{"compound": "a-SiO2 with OH coverage of 4.1 nm⁻²", "system": "Cl atom (in C3H7ClSi; bonded to Si; accepting an H bond from O) of the adsorbed product of the step O-H* + O-Si(nPr)Cl2* → (O)2Si(nPr)Cl* + HCl (earlier: Si(nPr)Cl3 binds at O-H and loses Cl as HCl), at a coverage of 0.69/nm²", "method": "PBEsol ΔSCF on r²SCAN+rVV10 geometries", "remark": "its lab check passed, but had no case like this; one small patch, and a learned potential made the glass; the surface is metastable, as it has a lower form; the product may have lower forms", "core-level Cl 2p3/2 binding energy (from the vacuum level of the adsorbate-free surface, calibrated to one measured line) [eV]": 205.97}
{"compound": "bare β-Si3N4(0001)", "system": "Cl atom (bonded to Si of the surface) of the adsorbed product of the step HfCl4 → HfCl3* + Cl*, coverage 0.67 per nm²", "method": "r²SCAN ΔSCF on r²SCAN+rVV10 geometries", "remark": "its lab check passed, but had no case like this; the surface is metastable, as it has a lower form; the product may have lower forms", "core-level Cl 2p3/2 binding energy (from the vacuum level of the adsorbate-free surface, calibrated to one measured line) [eV]": 204.31}
{"compound": "clean Al(111) surface", "system": "Cl atom (in ClMoO2; bonded to Mo) of the adsorbed product of the step MoO2Cl2 → MoO2Cl* + Cl*, at a coverage of 0.91/nm²", "method": "r²SCAN ΔSCF on r²SCAN+rVV10 geometries", "remark": "its lab check passed, but had no case like this; not fully relaxed in its magnetic state; the product may have lower forms", "core-level Cl 2p3/2 binding energy (from the Fermi level, calibrated to one measured line) [eV]": 198.05}
{"compound": "bare Cu(111)", "system": "Cl atom (in Al2Cl5; bonded to 2 Al) of reacted Al2Cl6 (split into Al2Cl5 (on Cu) and Cl (on Cu)), coverage 1.14 per nm²", "method": "RPBE ΔSCF on r²SCAN+rVV10 geometries", "remark": "its lab check passed, but had no case like this; other products may be lower", "core-level Cl 2p3/2 binding energy (from the Fermi level, calibrated to one measured line) [eV]": 199.74}
{"compound": "bare Si(111), with adatoms and rest atoms (2×2)", "system": "Cl atom (in Cl3Hf; bonded to Hf; one of 3 alike) of reacted HfCl4 (split into Cl3Hf (on Si) and Cl (on Si)), at a coverage of 0.65/nm²", "method": "r²SCAN ΔSCF on r²SCAN+rVV10 geometries", "remark": "its lab check passed, but had no case like this; the real surface's full reconstruction is left out; other products may be lower", "core-level Cl 2p3/2 binding energy (from the vacuum level of the adsorbate-free surface, calibrated to one measured line) [eV]": 203.37}
{"compound": "bare MgO(100)", "system": "Cl atom (bonded to Si, and to Mg of the surface; Cl-Si 2.13 Å, Cl-surface Mg 2.74 Å) of intact adsorbed Si2Cl6, coverage 0.71 per nm²", "method": "HSE06 ΔSCF on r²SCAN+rVV10 geometries", "remark": "its lab check passed, but had no case like this; a bond of the surface opens", "core-level Cl 2p3/2 binding energy (from the vacuum level of the adsorbate-free surface, calibrated to one measured line) [eV]": 204.00}
{"compound": "clean Mo(110) surface", "system": "Cl atom (in Cl3Ti; bonded to Ti, and to Mo of the surface) of the adsorbed product of the step TiCl4 → TiCl3* + Cl*, at a coverage of 0.89/nm²", "method": "PBEsol ΔSCF on r²SCAN+rVV10 geometries", "remark": "its lab check passed, but had no case like this; the product may have lower forms", "core-level Cl 2p3/2 binding energy (from the Fermi level, calibrated to one measured line) [eV]": 199.08}
{"compound": "clean Ir(111) surface", "system": "Cl atom (bonded to Al, and to Ir of the surface; one of 2 alike) of intact adsorbed AlCl3, at a coverage of 0.98/nm²", "method": "RPBE ΔSCF on r²SCAN+rVV10 geometries", "remark": "its lab check passed, but had no case like this", "core-level Cl 2p3/2 binding energy (from the Fermi level, calibrated to one measured line) [eV]": 198.49}
{"compound": "bare, unpassivated NiSi(010) (space group No. 62, Pnma setting, b shortest)", "system": "Cl atom (bonded to Si, and to Si of the surface) of intact adsorbed SiMeCl3, at a coverage of 0.89/nm²", "method": "PBEsol ΔSCF on r²SCAN+rVV10 geometries", "remark": "its lab check passed, but had no case like this; the thin slab distorts; the surface is metastable, as it has a lower form; at best metastable, as a reacted form is lower", "core-level Cl 2p3/2 binding energy (from the Fermi level, calibrated to one measured line) [eV]": 199.71}
{"compound": "AlN(0001) with 0.75 ML NH2 and 0.25 ML NH3 together capping every top Al atom", "system": "Cl atom (bonded to Hf; accepting an H bond from N; one of 4 alike) of intact adsorbed HfCl4, at a coverage of 1.00/nm²", "method": "PBEsol ΔSCF on r²SCAN+rVV10 geometries", "remark": "its lab check passed, but had no case like this; the slab has an unscreened polarization field; the slab's own field lowers the top's lines by roughly 0.55 eV against the substrate's", "core-level Cl 2p3/2 binding energy (from the vacuum level of the adsorbate-free surface, calibrated to one measured line) [eV]": 201.61}
{"compound": "a-Al2O3 with OH coverage of 7.2 nm⁻²", "system": "Cl atom (bonded to Si) of intact adsorbed Si(nPr)Cl3, at a coverage of 0.90/nm²", "method": "HSE06 ΔSCF on r²SCAN+rVV10 geometries", "remark": "its lab check passed, but had no case like this; one small patch, and a learned potential made the glass; the surface is metastable, as it has a lower form; at best metastable, as a reacted form is lower; a bond of the surface opens", "core-level Cl 2p3/2 binding energy (from the vacuum level of the adsorbate-free surface, calibrated to one measured line) [eV]": 204.89}
{"compound": "InGaZnO4 (amorphous, bare surface)", "system": "Cl atom (bonded to Hf, and to Ga of the surface) of intact adsorbed HfCl4, at a coverage of 0.86/nm²", "method": "PBEsol ΔSCF on r²SCAN+rVV10 geometries", "remark": "its lab check passed, but had no case like this; one small patch, and a learned potential made the glass", "core-level Cl 2p3/2 binding energy (from the vacuum level of the adsorbate-free surface, calibrated to one measured line) [eV]": 204.69}